## GaInP2 (P3m1)
PBEsol results
formation energy: -0.27 eV per atom

## WTaGe<sub>2</sub>Si<sub>2</sub> (P4/mmm)
r²SCAN results
formation energy: -0.17 eV per atom

## BaSrPd<sub>4</sub>As<sub>4</sub> (Cmmm)
r²SCAN results
remark: doubtful: it includes the strain energy of another functional's geometry
formation energy: -0.83 eV per atom

## cubic potassium cesium antimonide
PBEsol results
formation energy: -0.42 eV per atom

## CdZnSSe (R3m)
PET-OMAD-S (machine-learned potential) results
formation energy: -0.62 eV per atom

## CaGaSiH (P3m1)
PET-OMat-S (machine-learned potential) results
formation energy: -0.38 eV per atom

## heazlewoodite (trinickel disulfide)
LAK results
remark: doubtful: it includes the strain energy of another functional's geometry
formation energy: -0.37 eV per atom
experimental value: formation enthalpy = -203 kJ/mol (trigonal, 298 K)

## CdBeSSe (R3m)
MS2 results
formation energy: -0.75 eV per atom

## Sn<sub>3</sub>STe<sub>2</sub> (P-3m1)
revTPSS results
formation energy: -0.36 eV per atom

## TaRhAl<sub>2</sub> (P4/mmm)
PBEsol results
formation energy: -0.46 eV per atom

## InAl<sub>2</sub>N<sub>3</sub> (I-4m2)
PBEsol results
formation energy: -0.96 eV per atom

## CaCu<sub>5</sub> (P6/mmm)
r²SCAN results
formation energy: -0.11 eV per atom